Calculated properties

[r2SCAN+rVV10] amorphous HfO2 with 6.7 OH/nm², bis(ethylcyclopentadienyl)ruthenium adsorbed on a full inhibitor layer of aniline (bound by aniline + OH* → C6H6N* + H2O; 4.2 per nm²), 1.19 nm² surface unit cell (remark: not checked against measurements; one patch of a glass that a learned potential made): molecular adsorption energy (negative if bound) = -0.78 eV
[r2SCAN+rVV10] a-Si3N4 with 4.3 NH2/nm² and 4.3 NH/nm², (cyclopentadienyl)tris(dimethylamido)hafnium adsorbed on a full inhibitor layer of butanoic acid (bound by nPrCOOH + NH2* → C4H7O2* + NH3; 4.3 per nm²), less one molecule per cell,, 1.16 nm² surface unit cell (remark: not checked against measurements; one patch of a glass that a learned potential made; the slab has a lower form): molecular adsorption energy (negative if bound) = -0.88 eV
[optB88-vdW//r2SCAN+rVV10] amorphous Al2O3 with 7.2 OH per nm², tetrakis(dimethylamido)hafnium adsorbed on a full inhibitor layer of acetic acid (bound by AcOH + OH* → C2H3O2* + H2O; 5.4 per nm²), less one molecule per cell,, 1.11 nm² cell (remark: not checked against measurements; one patch of a glass that a learned potential made; the reference layer relaxed to a lower form; the slab has a lower form): molecular adsorption energy (negative if bound) = -1.21 eV
[HSE06-D3(BJ)//r2SCAN+rVV10] methylated a-SiO2 slab modeling SiOCH, bearing 2.8 Si-CH3 groups and 1.4 OH groups per nm², methoxo(methyl)bis(methylcyclopentadienyl)hafnium adsorbed, 1.45 nm² surface unit cell (remark: not checked against measurements; one patch of a glass that a learned potential made; the slab may have a lower form): molecular adsorption energy (negative if bound) = -1.21 eV
[rev-vdW-DF2//r2SCAN+rVV10] clean (100) surface of TiN, MoO2Cl2 adsorbed on a full inhibitor layer of butyltrihydroxysilane (bound by Si(nBu)(OH)3 → SiC4H11O3* + ½ H2; 5.6 per nm²), less one molecule per cell,, 1.78 nm² surface unit cell (remark: not checked against measurements; includes a rearrangement of the surface; it binds more strongly between the inhibitors): molecular adsorption energy (negative if bound) = -0.77 eV
[optB88-vdW//r2SCAN+rVV10] clean tungsten (110) surface, methoxo(methyl)bis(methylcyclopentadienyl)hafnium adsorbed on a full inhibitor layer of ethanol (bound by EtOH → C2H5O* + ½ H2; 6.7 per nm²), less one molecule per cell,, 1.48 nm² surface unit cell (remark: not checked against measurements; the reference layer relaxed to a lower form): molecular adsorption energy (negative if bound) = -0.85 eV
[r2SCAN+rVV10] bare Cu(111), (cyclopentadienyl)tris(dimethylamido)hafnium adsorbed on a full inhibitor layer of methanesulfonic acid (bound by MeSO3H → CH3SO3* + ½ H2; 5.4 per nm²), less one molecule per cell,, 1.48 nm² cell (remark: not checked against measurements; the reference layer relaxed to a lower form): molecular adsorption energy (negative if bound) = -0.86 eV
[optB88-vdW//r2SCAN+rVV10] hydroxylated monoclinic ZrO2(-111), with 4.5 bridging OH per nm², H2O adsorbed on a full inhibitor layer of (dimethylamino)trimethylsilane (bound by SiMe3(NMe2) + H* → SiC3H9* + C2H7N; 3.0 per nm²), 1.33 nm² cell (remark: r2SCAN+rVV10 missed its lab check on layers' densities and losses): molecular adsorption energy (negative if bound) = -0.76 eV